Computed values

Nb₃SeS in Cmcm was studied in r2SCAN+D3(BJ) (remark: doubtful), where its ΔH_mix relative to Nb₃Se₂ (I4/mmm) and Nb₃S₂ (I4/mmm) equals 5.365 meV atom⁻¹.